## TlBaBiTeO₆ (F-43m)
r2SCAN results
E_form: -1.59 eV atom⁻¹

## NiV2O6 (Pbcn)
HSEsol results
E_form: -2.23 eV atom⁻¹

## TaInAl₂ (I4/mmm)
r2SCAN results
E_form: -0.10 eV atom⁻¹

## La2CuGaO6 (P21/c)
r2SCAN results
E_form: -2.61 eV atom⁻¹

## MgTi₄C₂N₃ (R-3m)
r2SCAN results
E_form: -1.39 eV atom⁻¹

## Zr₃Si₄SbSe (Amm2)
r2SCAN results
E_form: -0.83 eV atom⁻¹

## CsMnN2 (Cmce)
r2SCAN results
E_form: -0.36 eV atom⁻¹

## LiBa₂ScSi₂ (P-4m2)
r²SCAN+rVV10 results
E_form: -0.55 eV atom⁻¹

## Ir₄Si₃Te (P2₁/c)
r2SCAN results
E_form: -0.55 eV atom⁻¹

## cubic double perovskite Ba₂CeIrO₆
r²SCAN+U results
E_form: -2.74 eV atom⁻¹

## Mo₁₆Se₃₁ (R3m), no spin
r²SCAN+rVV10 results
E_form: -0.71 eV atom⁻¹

## Cs₅Sc₁₂O₈N₈ (P2/m)
r²SCAN+rVV10 results
E_form: -2.50 eV atom⁻¹

## Gd₄Y₁₂O₂₃ (P1)
r2SCAN results
E_form: -3.75 eV atom⁻¹

## NiPd₃ (P4/mmm)
r2SCAN results
E_form: -0.02 eV atom⁻¹

## Sr3Ti4O11 (Cccm)
r²SCAN+U results
E_form: -3.42 eV atom⁻¹

## Ta₃Ir₁₂Ge₂ (P2₁/m)
r2SCAN results
E_form: -0.55 eV atom⁻¹